Simulation summary

## Pt4I5Br3 in P1
r2SCAN+SOC results
conduction-band effective mass: 0.87 m₀

## HgPb3S3Se in R3m
HISS results
computed Eg^dir: 1.187 eV
hole effective mass (harmonic mean over directions): 0.431 m₀